{"compound": "CoPd7", "space_group": "Fm-3m", "method": "r2SCAN", "450 nm reflectance [%]": 64, "550 nm reflectance [%]": 67, "633 nm reflectance [%]": 71, "650 nm reflectance [%]": 71}
{"compound": "cubic MgAlF₆", "space_group": "Fm3̄m, no. 225", "method": "r2SCAN", "450 nm reflectance [%]": 0.0, "550 nm reflectance [%]": 3, "633 nm reflectance [%]": 0.0, "650 nm reflectance [%]": 0.0}